DFT results

ScFe3B2 (space group P6/mmm) was studied in r2SCAN (remark: metallic, and in good metals electrons carry most of the heat), where its K/G equals 2.07, its vl equals 7.29 km s⁻¹, its S-wave velocity VS equals 3.95 km s⁻¹, its Debye-averaged speed of sound equals 4.41 km s⁻¹, its θD equals 596 K and its minimum lattice thermal conductivity equals 1.7 W m-1 K-1.
Within r2SCAN, K2In2SnO6 (space group C2/m) is found to have an E_hull of 0.0 meV/atom, an E_coh of 4.29 eV per atom, a theoretical density of 5.09 g/cm3 and a formation energy with SOC of -1.854 eV per atom.
Within r2SCAN, Ti4ZnC2S (space group P-6m2) is found to have a reflectance (λ = 450 nm) of 43 %, a reflectance (λ = 550 nm) of 46 %, a reflectance (λ = 633 nm) of 47 % and a reflectance (λ = 650 nm) of 47 %.
Within r²SCAN+rVV10, Rb6Cl5F (space group C2/m) is found to have an E_hull of 30 meV/atom, an E_coh of 3.39 eV per atom and a theoretical density of 3.01 g/cm3.
Within r2SCAN, NiPt (space group Cm) (remark: metallic, and in good metals electrons carry most of the heat) is found to have a K/G of 2.60, a vl of 4.55 km s⁻¹, a S-wave velocity VS of 2.30 km s⁻¹, a Debye-averaged speed of sound of 2.57 km s⁻¹, a θD of 324 K and a minimum lattice thermal conductivity of 0.91 W m-1 K-1.
Within r2SCAN, SrMgSn2 (space group P4/mmm) is found to have a ħω_p (intraband, unscreened) of 6.09 eV, a minimum unscreened ħω_p over polarizations of 5.48 eV, a lowest plasmon excitation energy of 12.03 eV, a localized surface plasmon resonance quality factor −ε1/ε2 at 633 nm of 1.1, an absorptance averaged over the solar spectrum in the opaque limit of 26 % and a luminous transmittance of a 10 nm thick film of 33 %.
La2Pd2In3 (space group C2/m) was studied in r2SCAN, where its Pd quadrupolar coupling magnitude equals 128 MHz and its highest nuclear quadrupole resonance frequency of palladium equals 36.0 MHz.
CoPd2Te2 (space group Ibam) was studied in r2SCAN, where its average QTAIM charge of Co equals 0.06 e, its average QTAIM charge of Pd equals -0.13 e and its average QTAIM charge of Te equals 0.10 e.
Within r2SCAN, CaCoIrP2 (space group I-4m2) is found to have a resistivity × MFP, worst axis of 29.3 ×10⁻¹⁶ Ω m².
AlVMoO7 (space group Pnma) was studied in r2SCAN, where its per-atom electron population of the occupied O(2p) states equals 4.8 and its occupied O 2p band centre relative to the VBM equals -2.28 eV.
Within r2SCAN, ScAuAl (space group Pnma) is found to have a resistivity × MFP, worst axis of 23.0 ×10⁻¹⁶ Ω m².
Within r²SCAN+U, double perovskite Sr2CoTeO6 is found to have a hole eff. mass (8° from bc-plane normal) of 2.6 m₀, a hole effective mass along the b axis of 2.9 m₀ and a hole eff. mass (8° from c) of 3.3 m₀.
K4Pa3SnO12 (space group Im-3m) was studied in r2SCAN, where its σ_abs/V for a small spherical nanoparticle in water at λ = 400–700 nm equals 1.0 μm²/μm³ and its σ_abs/V for a small spherical nanoparticle in water at λ = 700–1350 nm equals 3.1 μm²/μm³.
CaGeBr4 (space group C2/m) was studied in r²SCAN+rVV10, where its E_hull equals 10 meV/atom, its E_coh equals 3.45 eV per atom and its theoretical density equals 3.91 g/cm3.
Pd7Ag3 (space group C2/m) was studied in r2SCAN, where its per-atom electron population of the occupied Pd(4d) states equals 9.4, its occupied Pd 4d band center relative to the Fermi level equals -2.18 eV, its per-atom electron population of the occupied Ag(4d) states equals 9.8 and its occupied Ag 4d band center relative to the Fermi level equals -4.20 eV.
Sr2Ga5Al3 (space group P-4m2) was studied in r2SCAN, where its Sr 4d PDOS at EF (states/eV/Sr atom) equals 0.14, its Ga 4s PDOS at EF (states/eV/Ga atom) equals 0.043, its Ga 4p PDOS at EF (states/eV/Ga atom) equals 0.17 and its Al 3p PDOS at EF (states/eV/Al atom) equals 0.16.